Simulation summary

When CH3C(CH3)NH/HfN(100) with mixed Hf/N termination is calculated with rev-vdW-DF2, the closest C(ads)–Hf(surf) contact is 2.40 Å, the closest N(ads)–Hf(surf) contact is 2.05 Å, the adsorbate C–C bond length is 1.53 Å and the intramolecular C–N bond length of the adsorbed species is 1.48 Å.